Computed values

| Formula | Space group | Case | Theory | Cell volume per atom [A^3/atom] |
|---|---|---|---|---|
| Si$_2$SeCTe$_5$ | P3m1, No. 156 | at a pressure of 2 GPa | rev-vdW-DF2 | 23.5 |
| ZrSi3O8 | Fmm2 | +1.5% biaxial strain in the (100) plane | CHGNet 0.3.0 (machine-learned potential) | 21.2 |
| CaBaHfZrO$_6$ | Pm, No. 6 | +2% uniaxial strain parallel to [100] | SevenNet-0+D3(BJ) (machine-learned potential) | 14.4 |
| FeCo2Si6 | P-3m1 | - | DFT-PBEsol | 12.6 |